First-principles data

compound  space group  theory  remark  density of states within about 0.2 eV of the Fermi level [states/eV per atom]
Hf1 S1 Te1  P3m1  optB88-vdW  doubtful  0.096